Computed values

When a neutral Te self-interstitial in Ga8TeSe5S2 [Pm, No. 6] (32-atom cell) is calculated with r2SCAN+D3(BJ), the calculated largest gap near EF is 0.944 eV and the calculated ε(lowest unoccupied) − ε(highest occupied) is 0.944 eV.

When HfSn3S6Se2 [C2/m, No. 12] is calculated with PBEsol, the calculated largest gap near EF is 0.259 eV and the calculated ε(lowest unoccupied) − ε(highest occupied) is 0.259 eV.

We ran r2SCAN on a Li-for-Fe substitution (site 1 of 2) in orthorhombic iron disilicide (1 in 8) and found that its cell spin magnetic moment is 1 Bohr magnetons and its maximum spin magnetic moment on a single atom is 0.367 Bohr magnetons.

We ran HISS on the (100) surface of Al3PAs2 [C2] (11.9 Å film) and found that its electron affinity (EA) is 4.19 eV.

When a cadmium monoxide(0001) slab [P6_3/mmc, No. 194] (11.8 Å film) is calculated with r2SCAN+rVV10, the electron affinity (EA) is 4.84 eV.

When a Cu-for-Fe substitution (site 3 of 3) in MnFe3B4 [Pmm2, No. 25] (1 in 12) is calculated with HSE06 (remark: doubtful: it includes the strain energy of another functional's geometry), the substitutional energy is 1.67 eV.

We ran BLYP on neutral Y on the Au site (8-fold site) in Y5RhAu4 [P4/mmm, No. 123] (40-atom cell, from the pure elements) (remark: doubtful: it includes the strain energy of another functional's geometry) and found that its E_form is 3.54 eV.

When WTaAs3 [C2/m, No. 12] is calculated with PBEsol (remark: without LO-TO splitting), the highest phonon wavenumber at q = 0 (without LO–TO splitting) is 274 cm⁻¹.

When LiYI2Br2 [P2/m, No. 10] is calculated with HSE06+D3, the LiYI4–LiYBr4 mixing energy (P2/m endmembers as reference) is 2.990 meV/atom.

When a neutral Ni vacancy (10-fold site) in Ni3Si4 [P-1] (35-atom cell) is calculated with r2SCAN, the mean outward relaxation of the nearest neighbours around the defect is -0.061 angstrom and the max. displacement of host atoms is 0.176 angstrom.

We ran PBEsol+DMFT on the (101) surface of HfV2Ga4 [I4/mmm] (4.0 Å film) and found that its largest persistent d-electron local moment in the paramagnet is 0.973 Bohr magnetons, its largest instantaneous d-shell magnetic moment is 2.112 Bohr magnetons and its quasiparticle mass enhancement is 1.668.

When an AgCu7(110) slab [P4/mmm, No. 123] (5.5 Å film) is calculated with r2SCAN+D3(BJ), the calculated Eg is 0.00 eV.

We ran HSE06 on the (010) surface of Sc5Se4S [Immm] (8.0 Å film) and found that its electronic density of states near the Fermi level (within about 0.2 eV) is 0.435 states/eV per atom.

We ran r2SCAN on Ga3Al2As3Sb2 [Cm] and found that its E_form is -0.40 eV/atom.

We ran PBEsol on Sn substituting for Mo in γ-MoC [P-6m2] (1 in 18) and found that its substitutional energy is 5.24 eV.

When a CaIr2SiGe(100) slab [P4/nmm, No. 129] (8.3 Å film) is calculated with r2SCAN, the electronic density of states near the Fermi level (within about 0.2 eV) is 0.383 states/eV per atom.